Calculated properties

formula & space group & system & method & remark & result \\
\hline
BiNiO$_3$ & R3c & +2% strain applied along the [0001] axis & PBEsol+DMFT & - & largest screened d-shell local moment in the paramagnetic phase 0.635 μB; largest instantaneous d-shell magnetic moment 1.385 μB; quasiparticle mass enhancement factor m*/m$_b$ 2.715 \\
K2CuAuC4 & P4/mmm & - & DFT-r2SCAN & - & direction-averaged hole mass m$_h$ (harmonic mean) 0.884 m₀; shear modulus (VRH average) 18.18 GPa; Young's modulus (Voigt–Reuss–Hill average) 46.97 GPa; second-order elastic constant C$_{11}$ 29.90 GPa; second-order elastic constant C$_{12}$ 15.52 GPa \\
C$_6$H$_{10}$F$_6$N$_2$Si & P2/c & 8 GPa & DD-r2SCANH & - & theoretical electronic band gap 6.76 eV \\
ordered Ti$_{0.5}$Hf$_{0.5}$N & R$\bar{3}$m & 4 GPa & DFT-PBEsol & - & density of states N(E) averaged over approximately E$_F$ ± 0.2 eV 0.380 states/eV per atom; mean carrier speed at the Fermi energy 6.780 10⁵ m/s \\
TaMo$_3$Se$_8$ & P$\bar{6}$m2 & ε$_{biax}$ = -1.6% in the (0001) plane & r2SCAN+D3(BJ) & - & a-axis length 3.289 Å; cell length c 26.07 Å; mass density 7.484 g/cc; mean nearest-neighbour distance 2.532 Å; minimum first-shell distance around Ta 2.558 Å; largest Ta–ligand distance in the first coordination shell 2.558 Å \\
TaP & I4$_1$md & +0.8% strain applied along the [110] axis & DFT-HSE06 & - & energy difference ΔE with respect to the unstrained lattice 1.317 meV atom⁻¹; σ (uniaxial, tension positive) 3.317 GPa \\
ordered Ba$_{0.25}$Sr$_{0.5}$Ca$_{0.25}$MgCd$_2$Co & I4/mmm & - & DFT-PBEsol & - & cell volume per atom 23.8 Å³ per atom \\
ordered PbMg$_{0.5}$Zn$_{0.5}$Se$_2$ & Pmmm & - & WC & - & density of states N(E) averaged over approximately E$_F$ ± 0.2 eV 0.170 states/eV per atom \\
NpF4 & I41/amd & - & DFT-PBEsol & without LO-TO splitting & ω$_{max}$(Γ) 463 cm-1 \\
Nb$_3$TiGe$_2$Sn$_2$ & P3m1 & - & PET-OMAD-S (machine-learned potential) & - & shear modulus (VRH average) 67.12 GPa; Young's modulus (Voigt–Reuss–Hill average) 171.1 GPa; second-order elastic constant C$_{11}$ 178.4 GPa; second-order elastic constant C$_{12}$ 88.24 GPa; second-order elastic constant C$_{13}$ 104.4 GPa; second-order elastic constant C$_{33}$ 193.1 GPa \\
PbZnTe2 & R3m & -2% biaxial strain in the (0001) plane & SG4 & - & electron effective mass m* 0.34 m₀ \\
Y$_2$LaScS$_6$ & C2/m & - & DFT-r2SCAN & - & electron effective mass m* 0.50 m₀ \\